Calculated properties

Q: What does r2SCAN give for potassium palladium fluoride (K3PdF6) (space group P21/c)?
A: The 11 component of the elastic stiffness tensor in Voigt notation is 50.2 GPa, the 12 component of the elastic stiffness tensor in Voigt notation is 38.0 GPa, the 13 component of the elastic stiffness tensor in Voigt notation is 25.2 GPa, the 22 component of the elastic stiffness tensor in Voigt notation is 66.7 GPa, the 23 component of the elastic stiffness tensor in Voigt notation is 23.4 GPa and the 33 component of the elastic stiffness tensor in Voigt notation is 58.7 GPa.